First-principles data

Calculations on intermetallic La<sub>5</sub>Pt<sub>2</sub>Ag (I4/mcm) with r²SCAN yield a computed electronic band gap of 0.00 eV.